[r2SCAN+rVV10] HgFr2Po2 [C2/m, monoclinic]: DOS effective mass m_d* of the conduction band = 0.25 m_0, conduction-band effective DOS at room temperature = 3.2e+18 per cm³, spacing of the two lowest CBs = 1.43 eV, hole mass = 0.67 m_0, DOS effective mass m*_DOS (holes) = 0.70 m_0, effective density of states in the valence band at room temperature = 1.5e+19 per cm³
[r2SCAN] Cu2FeGa [P4/mmm]: interband imaginary permittivity ε″ at 3 eV = 12, interband imaginary permittivity ε″ at 5 eV = 9.0
[r2SCAN+U] CsBaCr3F12 [C2/c]: average electron effective mass = 20.00 m_0
[r2SCAN] MgPd2Ag2 [C2/m]: bare Drude plasma energy = 6.81 eV, lowest principal unscreened plasma frequency = 6.52 eV, localised surface plasmon Q factor (−ε_1/ε_2) for 633 nm light = 0.60, opaque-surface solar absorptance α_sol = 31 %, VLT (10 nm film) = 38 %, hyperbolic spectral bandwidth Δ(ħω) = 0.00 eV